DFT results

## ZnMnAsO [P4/nmm, No. 129], neutral V_{As} center, 32-atom cell
r²SCAN results
average outward movement of the atoms coordinating the defect site: 0.425 Å
maximum atomic displacement in the host lattice: 0.464 Å

## W2Mo3AlN6 [P3m1, No. 156], neutral W_{Al} center, 48-atom cell
r²SCAN results
average outward movement of the atoms coordinating the defect site: 0.063 Å
maximum atomic displacement in the host lattice: 0.198 Å

## Mg2YCu9 [C2/m], neutral Cu-on-Mg antisite, 36-atom cell
r²SCAN results
average outward movement of the atoms coordinating the defect site: -0.035 Å
maximum atomic displacement in the host lattice: 0.108 Å

## Nb4Pt5Ge5 [P1, No. 1], neutral V_{Nb} center, 28-atom cell
r²SCAN results
average outward movement of the atoms coordinating the defect site: -0.053 Å
maximum atomic displacement in the host lattice: 0.150 Å

## Ge2Si3 [I-4m2, No. 119], neutral V_{Si} center (site 2 of 3), 30-atom cell
r²SCAN results
average outward movement of the atoms coordinating the defect site: -0.193 Å
maximum atomic displacement in the host lattice: 0.258 Å

## In3Ga2P5 [C2, No. 5], neutral Ga_{P} center (site 3 of 3), 30-atom cell
r²SCAN results
average outward movement of the atoms coordinating the defect site: 0.052 Å
maximum atomic displacement in the host lattice: 0.117 Å

## La2Pd4InGe3 [P-4m2], neutral Ge vacancy (4-fold site), 30-atom cell
r²SCAN results
average outward movement of the atoms coordinating the defect site: 0.168 Å
maximum atomic displacement in the host lattice: 0.174 Å

## MgAc2O4 [I4/mmm, No. 139], neutral V_{O} center (next to 2 Mg), 35-atom cell
r²SCAN results
average outward movement of the atoms coordinating the defect site: -0.046 Å
maximum atomic displacement in the host lattice: 0.055 Å

## TlMnAsI6 [P312, No. 149], neutral V_{I} center, 27-atom cell
r²SCAN results
average outward movement of the atoms coordinating the defect site: 0.157 Å
maximum atomic displacement in the host lattice: 1.568 Å

## TiV2Ru [F-43m], neutral Ti vacancy, 32-atom cell
r²SCAN results
average outward movement of the atoms coordinating the defect site: -0.109 Å
maximum atomic displacement in the host lattice: 0.218 Å

## CoPdO3 [R-3, No. 148], neutral V_{O} center, 40-atom cell
r²SCAN results
average outward movement of the atoms coordinating the defect site: -0.060 Å
maximum atomic displacement in the host lattice: 0.183 Å

## La2Rh3ZnGe4 [P-4m2, No. 115], neutral V_{Ge} center (site 3 of 3), 30-atom cell
r²SCAN results
average outward movement of the atoms coordinating the defect site: -0.377 Å
maximum atomic displacement in the host lattice: 2.346 Å

## Sn2Si9C [P3m1], neutral Si-on-Sn antisite (next to 3 C and 1 Si), 36-atom cell
r²SCAN results
average outward movement of the atoms coordinating the defect site: -0.282 Å
maximum atomic displacement in the host lattice: 0.302 Å

## YIrPtSi2 [P4/nmm, No. 129], neutral V_{Si} center (5-fold site), 40-atom cell
r²SCAN results
average outward movement of the atoms coordinating the defect site: 0.029 Å
maximum atomic displacement in the host lattice: 0.215 Å

## CaIn3 [P6_3/mmc, No. 194], neutral V_{Ca} center, 24-atom cell
r²SCAN results
average outward movement of the atoms coordinating the defect site: -0.140 Å
maximum atomic displacement in the host lattice: 0.158 Å

## La5Co2Ge [Fmmm], neutral Ge vacancy, 32-atom cell
r²SCAN results
average outward movement of the atoms coordinating the defect site: 0.068 Å
maximum atomic displacement in the host lattice: 0.196 Å